Computed values

With LDA, we obtain for the (010) surface of Pt5Al in Cmmm (11.7 Å film) (remark: doubtful) a density of states within about 0.2 eV of the Fermi level of 0.811 states/eV per atom.
Calculations on Se substituting for S in CuBS2 in I-42d (1 in 16) with LDA (remark: doubtful: it includes the strain energy of another functional's geometry) yield a substitution energy of 0.96 eV.